First-principles data

Formula  System  Method  Remark  Binding energy of the Ru 3d5/2 photoemission line (zero at the Fermi level, calibrated using one measured line) [eV]  XPS chemical shift of Ru 3d5/2 from the substrate component [eV]  Ru 3d5/2 initial-state shift vs. the substrate line [eV]  Relaxation contribution to the Ru 3d5/2 chemical shift with respect to the substrate peak [eV]
clean (0001) surface of ruthenium  surface Ru atom (bonded to 9 Ru, and to B and Cl of the adsorbate; 0.1 Å above the adsorbate-free surface's top heavy atom; one of 3 alike) beside the adsorbed product of the step BCl3 → BCl2* + Cl*, coverage 0.99 per nm²  r2SCAN ΔSCF on r2SCAN+rVV10 geometries  its lab check passed, but had no case like this; the product may have lower forms  279.77  -0.22  -0.22  0.00